| Compound | System | Functional | Remark | 298 K enthalpy referenced to the isolated reactants [kJ/mol] |
|---|---|---|---|---|
| reactant complex of the gas-phase abstraction Ir(EtCp)(CO)2 + CH3 → Ir(cyclo[C(CHCH3)CHCHCHCH])(CO)2 + CH4 | doublet state | r2SCAN-D4//ωB97X-D3(BJ) | not checked against measurements | -4.0 |
| precursor complex in the gas-phase ligand metathesis of Hf(CH3)3I with Al(CH3)3 giving Hf(CH3)4 and Al(CH3)2I | singlet state | r2SCAN-D4//ωB97X-D3(BJ) | not checked against measurements | -68.3 |
| an intermediate of the gas-phase protolysis SiH2INH2 + NH3 → SiH2(NH2)2 + HI | singlet, whose only reacting bonds are the old H-N and the new Si-N | r2SCAN-D4//ωB97X-D3(BJ) | not checked against measurements | -3.3 |
| reactant-side complex (gas-phase silylation, RhCl3 + SiH2Cl2 → Rh(SiHCl2)Cl2 + HCl) | singlet state | PW6B95-D3(BJ)//ωB97X-D3(BJ) | not checked against measurements; a ground state's spin is unsure | -68.1 |
| precursor complex in the gas-phase ligand metathesis of ReCl5 with SiH2Cl2 giving ReHCl4 and SiHCl3 | total spin 1 | PW6B95-D3(BJ)//ωB97X-D3(BJ) | not checked against measurements; strong spin-orbit coupling is left out | -12.8 |
| the reactant complex of the gas-phase oxidative addition MoHCp(CO)2 + HCl → MoH2CpCl(CO)2 | singlet | ωB97M-V//ωB97X-D3(BJ) | not checked against measurements | -57.4 |
| entrance complex for the Hf(CH3O)3(HCHO) + HBr abstraction channel of the gas-phase Br + Hf(CH3O)4 reaction | doublet state | r2SCAN-D4//ωB97X-D3(BJ) | not checked against measurements | -58.2 |
| intermediate minimum on the potential energy surface for the gas-phase ligand exchange YCl3 + SiH2Cl2 → YHCl2 + SiHCl3 | singlet state, after bond formation but before bond cleavage | PBE0-D3(BJ)//ωB97X-D3(BJ) | not checked against measurements | 31.3 |
| the reactant complex of the gas-phase oxidative addition Ir(C2H4)(acac) + SiH2Cl2 → IrH(SiHCl2)(C2H4)(acac) | singlet; acac: acetylacetonate | ωB97M-V//ωB97X-D3(BJ) | not checked against measurements | -189.9 |
| the reactant complex of the gas-phase protolysis RhF6 + (CH3)3CNH2 → Rh((CH3)3CNH)F5 + HF | quartet | PW6B95-D3(BJ)//ωB97X-D3(BJ) | not checked against measurements | -222.8 |
| RC for the gas-phase protolysis NiCl2 + (CH3)3CNH2 → Ni((CH3)3CNH)Cl + HCl | total spin 1 | ωB97M-V//ωB97X-D3(BJ) | not checked against measurements | -141.7 |
| the reactant complex of the gas-phase abstraction Zn(C2H5)2 + NH2 → Zn(CH3CH)(C2H5) + NH3 | doublet | r2SCAN-D4//ωB97X-D3(BJ) | not checked against measurements | -105.6 |
| the reactant complex of the gas-phase protolysis Cu(hfac)(vtms) + CH3OH → Cu(CH3O)(vtms) + Hhfac | singlet; Hhfac: hexafluoroacetylacetone (enol), hfac: hexafluoroacetylacetonate, vtms: vinyltrimethylsilane, SiC5H12 | r2SCAN-D4//ωB97X-D3(BJ) | not checked against measurements | -32.7 |
| product complex of the gas-phase ligand exchange Ir(acac)3 + AlH3 → IrH(acac)2 + AlH2(acac) | singlet; acac: acetylacetonate | ωB97M-V//ωB97X-D3(BJ) | not checked against measurements | -279.6 |
| product complex for the gas-phase ligand-exchange reaction Ni(CH2CHCH2)2 + SiCl(CH3)3 → Ni(CH2CHCH2)Cl + Si(CH2CHCH2)(CH3)3 | singlet state | ωB97M-V//ωB97X-D3(BJ) | not checked against measurements | -10.7 |
| precursor complex in the gas-phase ligand metathesis of TiH3Br with BH3 giving TiH4 and BH2Br | singlet state | ωB97M-V//ωB97X-D3(BJ) | not checked against measurements | -234.3 |